Calculated properties

- Mg2 O6 Pb1 Zr1 (Fm-3m, #225): DFT (PBEsol) (remark: without LO-TO splitting) highest-frequency Γ mode without LO–TO splitting 862 cm-1